## monoclinic NbTe2, uniaxial strain ε = +1.5% along [010]
TASK results
D(E) averaged from about 0.2 eV below to about 0.2 eV above EF: 0.386 states/eV per atom

## Ag2 Co1 Sc3 (space group P4/mmm, No. 123)
DFT (PBEsol) results
D(E) averaged from about 0.2 eV below to about 0.2 eV above EF: 0.830 states/eV per atom
spin polarization near the Fermi level: -0.98 %
maximum spin magnetic moment on a single atom: 0.652 μ_B
magnetocrystalline anisotropy per atom (positive favours an easy axis over an easy plane): 0.006 meV per atom
MAE per unit volume (positive for easy-axis anisotropy): 0.054 MJ/m³
μ_orb of the most magnetic element: 0.038 μ_B

## Al1 Au3 Ge4 Sr2 (space group P-4m2, No. 115), uniaxial strain ε = +1.6% along [001]
WC results
D(E) averaged from about 0.2 eV below to about 0.2 eV above EF: 0.308 states/eV per atom

## Al3 Cu1 Ni1 Pt1 Zr3 (space group P-6, No. 174)
MS2 results
D(E) averaged from about 0.2 eV below to about 0.2 eV above EF: 0.526 states/eV per atom

## Se1 Sn1 (space group Pm-3m, No. 221), at the lattice parameters of SnTe
DFT (PBEsol) results
D(E) averaged from about 0.2 eV below to about 0.2 eV above EF: 0.533 states/eV per atom
Fermi velocity averaged over the Fermi surface: 5.406 10⁵ m/s

## UPd2Ga3 (space group P6/mmm)
hybrid DFT (HSE06) results
remark: not the ground state
D(E) averaged from about 0.2 eV below to about 0.2 eV above EF: 0.287 states/eV per atom
spin polarization near the Fermi level: -6.20 %
maximum spin magnetic moment on a single atom: 2.506 μ_B
expt.: UPd2Ga3 (BaB2Pt3 type, P63/mmc): ordered moment = 0.5 μB (for U, neutron diffraction)

## Co2 Ga3 Pt1 (space group P4/mmm, No. 123), at the lattice parameters of Ru2PtGa3
DFT (PBEsol) results
D(E) averaged from about 0.2 eV below to about 0.2 eV above EF: 0.493 states/eV per atom
spin polarization near the Fermi level: 22.39 %
maximum spin magnetic moment on a single atom: 0.648 μ_B

## C1 Ge3 Si2 Ta2 (space group Cmm2, No. 35)
hybrid DFT (HSE06) results
D(E) averaged from about 0.2 eV below to about 0.2 eV above EF: 0.308 states/eV per atom

## eta-AuSn4 (space group Ccce, No. 68), uniaxial strain ε = +3.6% along [100]
DFT (LDA) results
D(E) averaged from about 0.2 eV below to about 0.2 eV above EF: 0.470 states/eV per atom

## ordered W1.5Mo0.5Si (space group Fmm2, No. 42), uniaxial strain ε = -1% along [100]
DFT (r2SCAN) results
D(E) averaged from about 0.2 eV below to about 0.2 eV above EF: 0.584 states/eV per atom
total energy per atom referenced to zero strain: 1.608 meV per atom
stress along the uniaxial loading direction (positive for tension): -3.537 GPa

## CoPt3Ni4 (space group Imm2), +2% biaxial strain in the (100) plane, other dimensions held
DFT (r2SCAN) results
D(E) averaged from about 0.2 eV below to about 0.2 eV above EF: 0.918 states/eV per atom
spin polarization near the Fermi level: -71.84 %
maximum spin magnetic moment on a single atom: 2.223 μ_B
total energy per atom referenced to zero strain: 15.30 meV per atom
avg. in-plane stress (+ = tension): 9.206 GPa

## S3 Sn2 Te3 Zr1 (space group P3m1, No. 156), uniaxial strain ε = -0.8% along [11-20]
rev-vdW-DF2 results
D(E) averaged from about 0.2 eV below to about 0.2 eV above EF: 0.364 states/eV per atom
total energy per atom referenced to zero strain: 0.355 meV per atom
stress along the uniaxial loading direction (positive for tension): -0.500 GPa

## Ag1 Zn5 (space group Cmmm, No. 65), uniaxial strain ε = -1.5% along [010]
DFT (r2SCAN) results
D(E) averaged from about 0.2 eV below to about 0.2 eV above EF: 0.285 states/eV per atom
total energy per atom referenced to zero strain: 1.156 meV per atom
stress along the uniaxial loading direction (positive for tension): -1.382 GPa

## Al2 Co1 Cu4 (space group R-3m, No. 166)
DFT (PBEsol) results
D(E) averaged from about 0.2 eV below to about 0.2 eV above EF: 0.481 states/eV per atom
spin polarization near the Fermi level: -11.53 %
maximum spin magnetic moment on a single atom: 0.637 μ_B

## AlPd3 (space group Pm-3m)
DFT (LDA) results
D(E) averaged from about 0.2 eV below to about 0.2 eV above EF: 0.821 states/eV per atom
Fermi velocity averaged over the Fermi surface: 3.458 10⁵ m/s

## Cu1 Mg1 S1 Te1 (space group P4/mmm, No. 123), at 4.5 GPa
PBEsol+D3(BJ) results
D(E) averaged from about 0.2 eV below to about 0.2 eV above EF: 0.365 states/eV per atom
Fermi velocity averaged over the Fermi surface: 6.048 10⁵ m/s

## sudburyite (PdSb)
vdW-DF3-opt2 results
D(E) averaged from about 0.2 eV below to about 0.2 eV above EF: 0.468 states/eV per atom
Fermi velocity averaged over the Fermi surface: 7.704 10⁵ m/s

## Al1 Hf1 Pt2 (space group Fm-3m, No. 225)
DFT (r2SCAN) results
D(E) averaged from about 0.2 eV below to about 0.2 eV above EF: 0.492 states/eV per atom
Fermi velocity averaged over the Fermi surface: 6.920 10⁵ m/s

## C3 Ge4 Si1 (space group R3m, No. 160)
BEEF-vdW results
D(E) averaged from about 0.2 eV below to about 0.2 eV above EF: 0.256 states/eV per atom

## Fe6 In2 Sb1 Sn1 (space group P-6m2, No. 187), at the lattice parameters of Pd6In2SnSb
DFT (r2SCAN) results
D(E) averaged from about 0.2 eV below to about 0.2 eV above EF: 0.648 states/eV per atom
spin polarization near the Fermi level: -57.42 %
maximum spin magnetic moment on a single atom: 3.003 μ_B

## Ta2MoOs (space group Fm-3m), on the lattice of Ta2MoFe
DFT (LDA) results
D(E) averaged from about 0.2 eV below to about 0.2 eV above EF: 0.305 states/eV per atom
Fermi velocity averaged over the Fermi surface: 5.162 10⁵ m/s

## Ca1 Ge2 P2 (space group R-3m, No. 166), (0001) biaxial strain, ε = -1.6%
DFT (LDA) results
D(E) averaged from about 0.2 eV below to about 0.2 eV above EF: 0.103 states/eV per atom

## Mo1 S4 Ta1 (space group P-6m2, No. 187), uniaxial strain ε = -1.5% along [0001]
LDA (VWN) results
D(E) averaged from about 0.2 eV below to about 0.2 eV above EF: 0.410 states/eV per atom

## USiS (space group P4/nmm)
TM results
D(E) averaged from about 0.2 eV below to about 0.2 eV above EF: 1.184 states/eV per atom
spin polarization near the Fermi level: 70.35 %
maximum spin magnetic moment on a single atom: 1.690 μ_B